{"compound": "Rh5IrB4", "space_group": "C2/m", "method": "r2SCAN", "ħω_p [eV]": 4.89, "rms band velocity at the Fermi level [×10⁵ m/s]": 4.70, "ρ0 × λ [×10⁻¹⁶ Ω m²]": 10.2, "ωp,min [eV]": 4.21, "ħω_p (max) [eV]": 5.77, "ρ0λ along the best axis [×10⁻¹⁶ Ω m²]": 7.37}
{"compound": "Rb12Au6O", "space_group": "R-3", "method": "r2SCAN", "ħω_p [eV]": 1.21, "rms band velocity at the Fermi level [×10⁵ m/s]": 1.86, "ρ0 × λ [×10⁻¹⁶ Ω m²]": 69.1, "ωp,min [eV]": 1.20, "ħω_p (max) [eV]": 1.23, "ρ0λ along the best axis [×10⁻¹⁶ Ω m²]": 64.9}